Computed values

## TlCaI3 in Pnma
r2SCAN+rVV10 results
lowest optical vibration at Γ: 13 cm⁻¹
highest vibration at Γ, with the longitudinal shift: 220 cm⁻¹